* tetragonal PdPt2Al in P4/mmm: PBEsol length of lattice vector a 3.885 Å, lattice constant c 3.821 Å, ρ_calc 15.08 g/cc, average nearest-neighbor distance 2.724 Å
* NbPd3Au5 in Imm2: r2SCAN length of lattice vector a 3.955 Å, b-axis lattice constant 8.797 Å, lattice constant c 8.596 Å, ρ_calc 15.51 g/cc, average nearest-neighbor distance 2.783 Å
* tetragonal CaNi2As2 in P4/nmm, -1.5% biaxial strain in the (001) plane: r2SCAN length of lattice vector a 4.060 Å, lattice constant c 9.681 Å, ρ_calc 6.396 g/cc, average nearest-neighbor distance 2.510 Å, shortest Ni–neighbor distance in the first coordination shell 2.352 Å, maximum first-shell bond length around nickel 2.398 Å
* trigonal SiGe3 in P3m1, -1.5% biaxial strain in the (0001) plane: r2SCAN length of lattice vector a 3.898 Å, lattice constant c 13.06 Å, ρ_calc 4.754 g/cc, average nearest-neighbor distance 2.400 Å, shortest Si–neighbor distance in the first coordination shell 2.374 Å, maximum first-shell bond length around silicon 2.418 Å